Simulation summary

Within r2SCAN+rVV10, a gain peak (mostly the Si-O stretch of O bonded to Al and Si) in the infrared difference spectrum (after less before, reacting groups only, field normal to the surface, 20 cm-1 line width) of the step O-SiMe3* + Al2Me6 → O-Al2Me5* + SiMe4 (earlier: SiMe3(NMe2) binds at O-H and loses NMe2 as HNMe2) on (101)-oriented alpha-cristobalite SiO₂ with 4.9 Q3 Si-OH surface sites per nm² (computational cell 1.6 nm² in area) (remark: such values missed their lab check in r2SCAN+rVV10; the product may have lower forms) is found to have a harmonic wavenumber of 1103 cm-1.